Calculated properties

Compound & Space group & Functional & Bulk elastic modulus [GPa] \\
\hline
In3Ga2Al3P8 & Pm & PET-OMat-S+D3(BJ) (machine-learned potential) & 77 \\
CsKAcBiTe4 & P2/m & BEEF-vdW & 23 \\
VCo3Ni4 & I4/mmm & MACE-MPA-0 (machine-learned potential) & 232 \\
SnY2S & I41/amd, tetragonal & PBEsol & 73 \\
Ni3CoFe6 & P4mm, tetragonal & SevenNet-l3i5 (machine-learned potential) & 89 \\
Mo4Ta2B3C & Amm2, orthorhombic & PBEsol & 303 \\
Ga2YLa & P4/mmm, tetragonal & PET-OMat-S (machine-learned potential) & 58 \\
Co2Fe5Mn & Cmm2, orthorhombic & MEAM (force field) & 180 \\
TaFr2Cl6 & Fm-3m, cubic & PBEsol & 11 \\
ordered Zr0.5Ti2.5Fe2Cu & I4/mmm, tetragonal & PET-OMat-S (machine-learned potential) & 143 \\
ordered AlP0.2As0.2Sb0.6 & R3m, rhombohedral & MACE-MPA-0 (machine-learned potential) & 62 \\
Ni4Zr3Si2 & P-62m, hexagonal & PBEsol & 174 \\
NiCu3PdSc & R3m, rhombohedral & PET-OMat-S (machine-learned potential) & 141 \\
Fe2Na2OSe2 & I4/mmm, tetragonal & PBEsol & 48 \\
ZnCu2SiO4 & C2/m, monoclinic & SevenNet-0+D3(BJ) (machine-learned potential) & 165 \\
ZrTi2VN4 & R-3m & MACE-MPA-0 (machine-learned potential) & 257 \\